## Pb2Sn4SeTe5 in P3m1
PBEsol results
elastic constant C44: 48.90 GPa
Poisson's ratio (Hill average): 0.243
longitudinal speed of sound in a polycrystal: 3.476 km/s
transverse speed of sound in a polycrystal: 2.025 km/s
elastic Debye temperature: 212.9 K